DFT results

The (110) surface of TiNiCuZn [P4mm] (6.5 Å film) was studied in DFT (PBEsol), where its work function equals 4.4 eV.